Computed values

Q: What does HSE06-D3(BJ) on r²SCAN+rVV10 geometries give for a bilayer of H-WSTe (S-W-Te from the bottom) in AbA AbA stacking (sites lettered from the bottom, anions in capitals) (remark: not checked against measurements; sensitive to the layer spacing, which this method didn't relax)?
A: The energy relative to AbA BcB stacking is 160.86 meV per unit cell.